Calculated properties

According to rev-vdW-DF2, Ga2AsBr (R3m) (biaxially strained by -1% in the (0001) plane) has a lattice strain Δd/d0 of the (0001) planes of 0.657 %. At the vdW-DF level, VSnS4 (P-3m1) shows a VRH shear modulus G of 14.73 GPa, a Young's modulus (Voigt–Reuss–Hill average) of 37.42 GPa, a stiffness matrix element C11 of 96.36 GPa, a stiffness matrix element C12 of 30.52 GPa, a stiffness matrix element C13 of 11.12 GPa and a stiffness matrix element C33 of 20.26 GPa.